Calculated properties

Calculations on FePt(100) on Bi2Te2S(0001) with r²SCAN+rVV10 yield a smallest cross-interface atomic separation of 2.69 angstrom.

With r²SCAN+rVV10, we obtain for MgPdF6(0001) on SiO2(101) (P4_12_12) a smallest cross-interface atomic separation of 1.58 angstrom.

With r²SCAN+rVV10, we obtain for ZrSi2(021) on Ba2Bi2O5(10-1) a smallest cross-interface atomic separation of 1.62 angstrom and an interface dipole of 2.34 eV.

Calculations on Pt(110) on trigonal Si3N4(10-10) with r²SCAN+rVV10 yield a smallest cross-interface atomic separation of 2.07 angstrom and an interface dipole of -0.888 eV.